Crystal, Space group, Case, Theory, Remark, Result, observed
α-quartz silica, "P3221, No. 154", "point defect Pd_Si, 1 in every 18 substituted", B1WC, -, calculated maximum gap around the Fermi energy 3.783 eV; calculated ε(lowest unoccupied) − ε(highest occupied) 2.071 eV, "undoped SiO2 (quartz, P3121): band gap = 9.0 eV (approximate)"
tetragonal As2LaZn, "P4/nmm, No. 129", "(100)-oriented surface, 4.1 Å slab", SevenNet-l3i5 (machine-learned potential), -, specific surface energy 0.57 J m-2, -
W2Co, I4/mcm, "(100) surface, 11.8 Å film", r2SCAN meta-GGA, -, avg. NN distance rNN 2.460 Å; geometric slab thickness excluding atomic radii 10.29 Å; shortest interatomic distance d_min 2.373 Å, -
monoclinic AsSc3Se, "P21/m, No. 11", -, HSE06 hybrid DFT, -, calculated bandgap energy 0.00 eV, -
orthorhombic Ga2MnO8Sb, "Cmmm, No. 65", "neutral point defect V_O (next to 1 Ga, 1 Mn and 1 Sb), cell size N_atoms = 24", r2SCAN meta-GGA, -, average outward displacement of the defect's nearest neighbors 0.214 Å; maximum atomic displacement in the host lattice 0.284 Å, -
tetragonal CuInSn, "P4/nmm, No. 129", "(100)-oriented surface, 4.5 Å slab", N12, -, specific surface energy 0.60 J m-2, -
Ta5NbMo6, Immm, "neutral Nb-on-Ta antisite (site 1 of 3), 24-atom cell, from the pure elements", r2SCAN+SOC, doubtful: it includes the strain energy of another functional's geometry, formation energy 0.14 eV, -
Ir8ZnSn15, F-43m, -, r2SCAN meta-GGA, -, density of states N(E) averaged over approximately EF ± 0.4 eV 0.435 states/eV per atom, -
Y4Ga3Al, Pmm2, "neutral Ga vacancy (site 3 of 3), 32-atom cell, from the pure elements", HSE06 hybrid DFT, doubtful: it includes the strain energy of another functional's geometry, formation energy 2.57 eV, -
mitrofanovite Pt3Te4, -, "point defect Ag_Pt (next to 3 Pt and 3 Te), 1 in every 12 substituted", TM, doubtful: it includes the strain energy of another functional's geometry, substitution energy E_sub 1.15 eV, -
orthorhombic PtTi2Zr3, "Cmmm, No. 65", -, MS-B86bl, doubtful: it includes the strain energy of another functional's geometry, "energy of mixing ΔE_mix (reference states: Ti5Pt and Zr5Pt, both in space group Cmmm) 15.95 meV per atom", -
tetragonal Mo6TaW, "P4/mmm, No. 123", "neutral point defect Ta_Mo (site 3 of 3), cell size N_atoms = 32", HSE06 hybrid DFT, -, density of states N(E) averaged over approximately EF ± 0.4 eV 0.375 states/eV per atom, -
ScHf3C2S2, P3m1, "(11-20) surface, 8.4 Å film", DFT (PBEsol), -, density of states N(E) averaged over approximately EF ± 0.2 eV 0.495 states/eV per atom, -
cubic Al16Pt7Ti6, "Fm-3m, No. 225", -, r2SCAN meta-GGA, -, E_form -0.89 eV/atom, -
monoclinic Hf4O4TiZr3, "Cm, No. 8", -, vdW-DF3-opt2, -, density of states N(E) averaged over approximately EF ± 0.4 eV 0.338 states/eV per atom, -
Na2LiRh3S6, R-3, -, DFT (PBEsol), doubtful, total (electronic + ionic) dielectric constant 17.3, -
tetragonal dicobalt boride (Co2B), "I4/mcm, No. 140", -, HISS, -, calculated bandgap energy 0.00 eV, "band gap = 0 eV (a metal, no gap)"
cubic molybdenum dioxide (MoO2), "Fm-3m, No. 225", "(311)-oriented surface, 8.9 Å slab", HSE06 hybrid DFT, -, specific surface energy 2.10 J m-2, -
tetragonal AlB2Fe2, "P4/mbm, No. 127", "(100)-oriented surface, 8.3 Å slab", HISS, doubtful: it includes the strain energy of another functional's geometry, specific surface energy 2.66 J m-2, -
rhombohedral Ag3SSe3V, "R3m, No. 160", "point defect Cl_S, 1 in every 4 substituted", r2SCAN meta-GGA, -, substitution energy E_sub -0.15 eV, -
Cu5Hg2Al, Fmmm, -, r2SCAN+D3(BJ)+SOC, -, density of states N(E) averaged over approximately EF ± 0.4 eV 0.238 states/eV per atom, -
Ta3Mo5, P4/mmm, "neutral Mo vacancy (next to 2 Mo and 6 Ta), 32-atom cell", DFT (PBEsol), -, density of states N(E) averaged over approximately EF ± 0.4 eV 0.679 states/eV per atom, -
Ba2Cu2CoO2SeS, Cmmm, -, DFT (PBEsol), -, E_form -1.34 eV/atom, -
tetragonal Al2Ga8IrRh, "I422, No. 97", -, HSE06 hybrid DFT, -, longitudinal wave velocity of the polycrystalline aggregate 4.538 km s⁻¹; S-wave velocity of the polycrystalline material 2.236 km s⁻¹; θD from the mean sound velocity 292.9 K, -
orthorhombic HfSi4Ti, "F222, No. 22", "neutral point defect V_Si (14-fold site), cell size N_atoms = 36", r2SCAN meta-GGA, -, density of states N(E) averaged over approximately EF ± 0.4 eV 0.386 states/eV per atom, -
triclinic PtSn3Sr3, "P-1, No. 2", "neutral point defect V_Sr (15-fold site), 28-atom simulation cell, with respect to the elemental phases", optB88-vdW, doubtful: it includes the strain energy of another functional's geometry, formation energy 3.23 eV, -
FeCo4Pd3B8, P1, -, HISS, -, density of states N(E) averaged over approximately EF ± 0.4 eV 0.201 states/eV per atom, -
Zr4TaC4, I4/m, -, SevenNet-0 (machine-learned potential), -, atomic volume 14.2 Å³/atom, -
rhombohedral AcBrFI, "R3m, No. 160", -, r2SCAN+D3(BJ)+SOC, -, effective mass of electrons 0.70 m0, -
orthorhombic P2Ru3Ti, "Pmc21, No. 26", -, PET-MAD-S 1.6 (machine-learned potential), -, lowest optical phonon frequency at Γ (imaginary shown as negative) 87.30 cm⁻¹, -
SrCu2O2, I41/amd, -, HSE06 hybrid DFT, -, calculated maximum gap around the Fermi energy 3.233 eV; calculated ε(lowest unoccupied) − ε(highest occupied) 3.233 eV, band gap = 3.2 eV (p-type)
orthorhombic lithium sulfide (Li2S), "Pnma, No. 62", "(010)-oriented surface, 3.8 Å slab", r2SCAN meta-GGA, -, electron affinity (EA) 1.35 eV, -